Task: estimate the r²SCAN result for Ta$_2$Co (I4/mcm).
Answer: near-Fermi-level density of states (DOS, window half-width ≈ 0.2 eV) 0.836 states/eV per atom, G$_{Hill}$ 81.75 GPa, VRH Young's modulus 219.9 GPa, c$_{11}$ 359.6 GPa, c$_{12}$ 203.4 GPa and c$_{13}$ 149.7 GPa